Relaxed structures from a DFT study of these cases:
- a Si dangling bond (backed by two Si and one Ge, a centre of the Pb family) with added S near the interface of SiO2 on Si0.75Ge0.25(001) strained to Si
- a Si dangling bond (backed by two Si and one Ge, a centre of the Pb family) near the interface of SiO2 on Si0.75Ge0.25(001) strained to Si

They can include metastable forms and reference structures, such as a clean host or a free molecule. Learned potentials proposed many of the starting structures, and made any amorphous part.

A periodic cell (Ge20H5O69SSi113, charge -1), relaxed in HSE06:
208
Lattice="10.8886 0 0 0 10.8886 0 0.5327 0.1803 30.2467" pbc="T T T"
O 2.828 8.194 0.169
O 8.33 2.714 0.267
Si 4.416 4.126 0.638
Si 1.671 7.098 0.608
Si 3.949 9.316 0.642
Si 1.292 1.28 0.717
Si 7.255 1.567 0.771
Si 7.468 7.386 0.781
Si 9.161 9.113 0.758
Si 9.445 3.782 0.852
Si 2.829 5.421 1.858
Si 2.828 0.033 1.977
Si 8.327 5.527 1.984
Si 0.106 8.201 1.973
Si 5.591 8.206 1.956
Si 5.685 2.771 2.054
Si 8.298 10.854 2.103
Si 0.054 2.607 2.182
Si 4.214 1.408 3.325
Si 1.509 4.074 3.321
Si 4.211 6.783 3.27
Si 6.999 4.153 3.402
Si 9.705 6.813 3.383
Si 1.474 9.552 3.351
Si 6.859 9.557 3.415
Si 9.616 1.285 3.526
Si 2.879 2.764 4.713
Si 2.874 8.176 4.66
Si 8.301 8.194 4.714
Ge 5.508 0.03 4.791
Si 8.311 2.763 4.782
Ge 0.146 5.415 4.762
Ge 5.536 5.45 4.751
Ge 0.127 10.823 4.845
Ge 1.536 6.841 6.136
Ge 6.947 6.847 6.15
Si 4.153 9.508 6.143
Ge 1.523 1.399 6.156
Ge 6.928 1.42 6.181
Si 4.188 4.084 6.162
Si 9.659 4.068 6.178
Si 9.607 9.485 6.196
Si 11.009 2.732 7.55
Si 8.304 5.436 7.526
Si 2.866 5.451 7.545
Si 5.54 8.202 7.527
Si 11 8.163 7.536
Si 2.848 10.877 7.541
Si 8.289 10.894 7.548
Si 5.544 2.767 7.556
Si 4.183 1.392 8.879
Si 9.632 1.386 8.912
Si 1.501 4.073 8.886
Si 6.945 4.093 8.905
Si 4.199 6.84 8.907
Si 9.646 6.803 8.884
Si 1.471 9.523 8.893
Si 6.907 9.545 8.893
Si 8.284 8.176 10.216
Si 2.865 2.747 10.265
Si 8.297 2.757 10.295
Ge 10.993 5.405 10.268
Ge 5.562 5.45 10.292
Si 2.841 8.2 10.276
Ge 5.529 10.924 10.28
Ge 10.986 10.88 10.293
Si 9.586 9.489 11.637
Ge 1.516 1.391 11.69
Ge 6.91 1.417 11.72
Si 4.2 4.073 11.683
Si 9.642 4.078 11.713
Ge 1.517 6.774 11.674
Ge 6.968 6.844 11.697
Si 4.149 9.58 11.676
Si 10.919 8.097 12.962
Si 5.542 8.256 12.986
Si 8.263 10.845 13.026
Si 11.026 2.745 13.066
Si 5.524 2.792 13.133
Si 2.89 5.402 13.091
Si 8.312 5.444 13.104
Si 2.835 10.904 13.131
Si 9.61 1.357 14.314
Si 4.239 6.911 14.349
Si 1.369 9.426 14.282
Si 6.851 9.553 14.425
Si 4.162 1.445 14.528
Si 1.498 4.067 14.471
Si 6.936 4.136 14.489
Si 9.639 6.832 14.476
Si 10.9 10.772 15.592
Si 8.391 2.757 15.721
Si 2.763 8.165 15.682
Ge 10.981 5.398 15.838
Ge 5.732 5.752 15.807
Si 8.258 8.242 15.769
Ge 5.552 10.964 15.904
Si 2.985 2.942 15.951
O 1.296 0.603 16.315
Si 10.267 3.417 16.915
Si 7.308 1.217 17.111
Si 4.171 4.603 17.052
Si 1.764 6.555 17.076
Si 3.986 9.56 17.097
Si 9.392 9.782 17.072
O 2.543 2.384 17.478
Ge 6.989 7.124 17.462
O 2.979 5.59 17.617
O 8.341 10.927 17.616
Si 1.671 1.065 17.801
H 9.762 3.863 18.25
O 5.037 4.036 18.315
O 6.768 2.019 18.431
O 1.095 7.232 18.4
O 9.964 8.974 18.388
Si 5.415 8.513 18.576
S 2.816 10.42 18.686
O 0.381 1.219 18.776
Si 6.315 3.425 19.078
Si 10.64 7.7 19.137
O 7.575 4.449 19.156
O 9.62 6.432 19.211
Si 8.054 5.995 19.354
O 5.98 9.816 19.432
O 4.803 7.51 19.739
Si 10.924 1.262 20.353
O 5.811 3.151 20.579
O 11.067 8.193 20.622
O 9.332 1.177 20.684
O 0.639 2.636 20.915
O 7.765 6.312 20.945
Si 5.658 10.4 20.909
O 4.699 0.799 21.017
O 0.704 10.835 21.038
O 3.239 2.934 21.25
Si 4.596 7.672 21.336
Si 4.721 2.352 21.445
O 7.058 10.869 21.545
O 1.617 4.974 21.633
Si 10.95 9.462 21.605
O 3.076 7.26 21.704
O 4.942 9.203 21.745
Si 8.603 0.253 21.81
Si 1.774 3.353 21.793
O 9.37 9.722 21.865
O 5.558 6.7 22.193
Si 7.049 6.121 22.381
Si 2.361 6.082 22.538
O 7.003 4.57 22.869
O 5.219 2.553 22.977
O 0.792 9.161 23.005
O 8.733 0.977 23.245
O 1.507 2.852 23.304
O 3.496 5.26 23.348
O 1.374 6.704 23.65
O 7.757 6.965 23.577
Si 6.213 3.514 23.814
H 1.976 3.259 24.035
Si 0.69 8.065 24.174
O 10.056 7.735 24.514
Si 8.104 1.222 24.699
O 7.213 2.569 24.66
O 5.349 4.358 24.895
Si 3.939 5.128 24.881
Si 8.604 7.226 24.925
O 7.21 10.818 25.148
O 1.393 8.629 25.497
O 2.759 4.234 25.553
O 4.075 6.58 25.56
O 9.342 1.463 25.712
O 8.728 5.831 25.756
O 7.97 8.383 25.878
O 5.459 8.838 25.954
Si 6.901 9.572 26.143
H 2.839 10.616 26.097
O 0.775 2.703 26.39
Si 4.563 7.67 26.65
Si 2.158 9.444 26.658
Si 10.168 2.244 26.848
Si 2.047 3.584 26.846
O 9.37 3.618 27.201
Si 8.982 5.196 27.22
O 3.267 8.411 27.278
O 3.134 2.64 27.572
O 6.929 10.201 27.645
O 5.317 4.158 27.659
O 1.632 4.784 27.831
O 5.417 6.839 27.759
O 1.095 9.953 27.771
O 10.196 6.031 27.925
O 5.371 1.456 27.994
O 10.352 1.181 28.064
O 7.62 5.369 28.065
Si 4.58 2.837 28.257
Si 6.038 5.455 28.334
Si 6.165 0.242 28.729
Si 0.586 5.538 28.798
Si 11.032 10.777 28.786
O 9.934 9.765 29.425
O 1.392 6.735 29.522
H 7.721 7.328 29.594
O 5.126 10.2 29.552
O 7.232 0.947 29.706
O 4.417 3.15 29.837
O 10.911 4.476 29.864
O 5.776 5.378 29.936
H 2.384 2.419 30.01
O 0.98 0.379 30.07
